Computed values

| formula | space group | case | theory | remark | quadrupole coupling eQVzz/h of ⁹¹Zr [MHz] |
|---|---|---|---|---|---|
| monoclinic ZrO2 | - | chlorine–nitrogen complex (Cl_O–N_O), charge -1, spin 1/2, on the O site with 4 Zr at a mean 2.21 Å and the O site with 3 Zr at a mean 2.09 Å, about C1 symmetry, nucleus: Zr with 7 O at 2.06 to 2.28 Å, 3.11 Å from the atom with the most spin | DD-PBE0 on HSE06 geometries | not checked against measurements | -7.68 |
| ordered Hf0.5Zr0.5O2 | Pc, #7 | gallium–titanium complex (Ga_Hf–Ti_Hf), polar orthorhombic phase, Hf and Zr in alternate (001) planes, charge 0, spin 1/2, about C1 symmetry, nucleus: Zr with 7 O at 2.03 to 2.29 Å, 3.53 Å from the atom with the most spin | DD-PBE0 on HSE06 geometries | not checked against measurements; a lower, rearranged state exists | -28.9 |